Simulation summary

Task: estimate the r2SCAN+rVV10 result for the band of the O-H stretch of OH bonded to Si (one mode per cell) at the reacting site after the step O-HfCl3* + H → O-HfCl2* + HCl (earlier: HfCl4 binds at O-H and loses Cl as HCl) on SiO₂(101) (α-cristobalite, 4.9 single silanols/nm²) (A_cell = 1.6 nm²) (remark: the product may have lower forms).
Answer: average interatomic distance in the bonds that stretch 0.961 Å and Cartesian harmonic force constant k coupling the two atoms along their bond 50.0 eV/Å²

Q: What does PBEsol on HSE06 geometries give for the N-Ca pair (N_O–Ca_Al) in alpha-aluminum oxide (No. 167) (charge -1, spin 1/2, about C1 symmetry, nucleus: O with 4 Al at 1.85 to 1.97 Å, 2.63 Å from the atom with the most spin)?
A: The ¹⁷O A_iso is -9.09 MHz, the electron–nuclear dipolar coupling constant T for ¹⁷O (A∥ = A_iso + 2T) is -5.12 MHz, the quadrupolar coupling constant χ of oxygen-17 is 2.07 MHz and the local spin population from Voronoi analysis is 0.030 electrons.

Q: What does rev-vdW-DF2 give for an ordered monolayer of the thiol C18H38S (R-SH → RS* + ½ H2, R = octadecyl) on bare (110)-oriented copper surface (5.58 molecules/nm², 1 per cell) (remark: not checked against measurements)?
A: The work function of the bare surface is 4.72 eV.

Task: estimate the ωB97M-V//r2SCAN+rVV10 result for ZrCp(NMe2)3 adsorbed on hydroxylated monoclinic ZrO2(-111), with 4.5 bridging OH per nm² (undissociated, 0.75 molecules/nm²) (remark: not checked against measurements; partly dissociated, with a bond stretched by over 18%; a bond of the surface opens).
Answer: E_slab+ads − E_slab − E_ads,free -2.02 eV

Task: estimate the RPBE on r2SCAN geometries result for V-for-Mo substitution in amorphous Mo₂C (mean of the per-site values) (remark: not checked against measurements; a learned potential made the glass).
Answer: E_sub with μ_V and μ_Mo set to the bulk elements -0.63 eV

Q: What does B3LYP-D4/C-PCM with 12 explicit outer waters give for the uncharged aqueous species [NbO(C₂H₃O₂)(OH)₂(H₂O)₂] (octahedral, singlet, ligand bound by 1 carboxyl O; ligand, in any protonation state: acetate)?
A: The d_av(Nb–O_carboxyl) is 2.097 Å, the ⟨r(Nb–O_oxo)⟩ is 1.744 Å, the average niobium–hydroxide bond distance is 1.935 Å, the mean niobium–oxygen distance for inner-sphere water ligands is 2.319 Å, the number of H-bonds donated to outer-shell waters is 5 and the count of accepted hydrogen bonds from outer-sphere water is 6.

Q: What does ωB97X-D3(BJ) give for the gas-phase abstraction channel Co(tmeda)Cl₂ + OH → Co(CH₃N(CH₃)CH₂CHN(CH₃)CH₃)Cl₂ + H₂O (tmeda: tetramethylethylenediamine) (remark: spin-contaminated)?
A: The 298 K reaction entropy at 1 bar is 23.6 J/(mol K) and the zero-point vibrational energy contribution to the heat of reaction is -2.8 kJ/mol.

Q: What does r2SCAN+rVV10 give for a neutral As atom on Si's site in clean Si(001)-2×1, strained by −1.5% in its plane (2.29 nm² cell) (remark: a carrier lies partly on the slab's underside; its k-points omit Γ, so the gap may be too wide)?
A: The slab HOMO w.r.t. the vacuum level, As in the top atomic plane is -5.32 eV, the lowest empty level of the slab with As in the surface atomic layer, with respect to the vacuum level is -4.65 eV, the highest occupied level of the slab with As in the second atomic layer, relative to vacuum is -5.07 eV and the LUMO of the slab with As in the second atomic layer vs. vacuum is -4.69 eV.

Task: estimate the DD-PBE0 on HSE06 geometries result for Mg on Si's site next to Si on C's site in 4H-SiC (P63mc) (4H polytype, charge +1, spin 1/2, on the hexagonal site of Si and the quasi-cubic site of C, about Cs symmetry, nucleus: C with 4 Si at 1.86 to 1.90 Å, 3.44 Å from the atom with the most spin, mean of 2 alike) (remark: this charge is never the stable one).
Answer: isotropic ¹³C hyperfine coupling constant 6.43 MHz, anisotropic ¹³C HFC A_aniso (A∥ = A_iso + 2A_aniso) 2.42 MHz and local spin population from Voronoi analysis 0.021 electrons

Q: What does DD-PBE0 on HSE06 geometries give for Ir replacing In (Ir_In) in bixbyite indium(III) oxide (charge +1, spin 1/2, on the In site with 6 O at a mean 2.18 Å, about Ci symmetry, nucleus: In with 6 O at 2.11 to 2.29 Å, 3.35 Å from the atom with the most spin, mean of 2 alike) (remark: the sign means little, as η is near 1)?
A: The e²Qq/h of ¹¹⁵In is -152 MHz.

Task: estimate the HSE result for the N-N pair (N_O–N_O) in hexagonal lanthana (No. 164) (charge -1, spin 1/2, on the O site with 6 La at a mean 2.73 Å and the O site with 4 La at a mean 2.39 Å, about Cs symmetry, nucleus: La with 6 O at 2.35 to 2.74 Å and 1 N at 2.74 Å, 2.74 Å from the atom with the most spin, mean of 2 alike) (remark: this charge is never the stable one).
Answer: local spin population from Voronoi analysis 0.012 electrons, PAW-sphere s spin population of the atom 0.001 electrons, p-orbital spin population in the atom's PAW sphere 0.005 electrons, N_d↑ − N_d↓ in the atom's PAW sphere 0.001 electrons and f-projected spin magnetization within the atom's PAW sphere 0.003 electrons

Q: What does ωB97M-V//ωB97X-D3(BJ) give for gaseous SiH(N(CH2)(CH3))(N(CH3)2)2?
A: The ground-state spin degeneracy 2S+1 is 2.